First-principles data

Compound  Case  Theory  Remark  VBM depth below vacuum [eV]
ordered Bi₂Se₀.₅Te₂.₅  2D form, uniaxially strained in-plane by +3.6%, normal to a shortest lattice vector, remaining dimensions unchanged  HSE06@PBE  -  5.59
HfSnS2Se2  sheet, +1% uniaxial strain along a shortest lattice vector  HSEsol  doubtful  6.45
Bi₂S₃  2D form, lattice parameters set to Bi₂Se₃ values  HSE06@PBE  -  6.97
ordered W₀.₅Mo₀.₅Te₂  2D form  PBEsol  -  4.85
SnSSe  sheet  r2SCAN  -  6.51
MoSeTe  2D form  LDA  doubtful  4.99
ordered PbS₀.₅Se₀.₅  2D form  PBEsol  doubtful  4.51
GaSbS3  sheet  AM05  -  5.79
Sb2SSeI2  sheet, -1.5% biaxial strain in its plane  PBE+D3(BJ)  -  6.03
SnGeS4  sheet, on the lattice of SnGeSe4  PBE  -  6.86
ordered W₀.₅Mo₀.₅Se₂  2D form  r²SCAN+rVV10  -  5.46
ZrS₂  2D form  rev-vdW-DF2  -  6.60
AlBCO  2D form  r2SCAN  doubtful  4.29
ZrNBr  2D form, both in-plane lattice constants changed by -2%  PBEsol  -  6.22
AuI  2D form  revPBE+D3(BJ)  doubtful: it relaxed to a cell whose proportions differ from the given one's by over 8%  4.62
MgI₂  2D form, uniaxial ΔL/L_0 = +0.8% along the in-plane direction orthogonal to a shortest lattice vector  PBEsol  -  6.38
In3GaSe3S  sheet, +1.5% biaxial strain in its plane  PBEsol  -  5.96
GeScSbSe₄  2D form  LDA  doubtful  6.06
SnO  sheet  PBE  -  5.36
WSSe  2D form, uniaxial strain of +4% parallel to the shortest primitive vector  r2SCAN  -  5.54
InSbSeTe2  sheet, on the lattice of BiSbSeTe2  r2SCAN  doubtful  5.16
Sb₂Se₃  2D form, uniaxial strain of +2% parallel to the shortest primitive vector  PBEsol  -  5.26
Ga₃TeSeS  2D form  rSCAN  -  5.94
As  2D form, uniaxially strained in-plane by +3%, normal to a shortest lattice vector, remaining dimensions unchanged  LDA  -  4.32
BSb  2D form  PBE+D3(BJ)  -  4.49
SnGeSe4  sheet  r2SCAN  -  6.12
Sn₂CO₂  2D form, both in-plane lattice constants changed by +1.5%  PBEsol  -  7.13
ordered Hg₀.₅Zn₀.₅Br₂  2D form  LDA  -  6.88
HfSSe  2D form, both in-plane lattice constants changed by +0.8%  HSE06@PBE  -  6.29
ordered PtS₀.₅Se₁.₅  2D form  HSE03  doubtful  6.09
GeSb₂Te₄  2D form, uniaxial strain of +1% parallel to the shortest primitive vector  PBE  doubtful  4.58
ordered PbSn₀.₅Ge₀.₅S₂  2D form  PBE  doubtful  3.55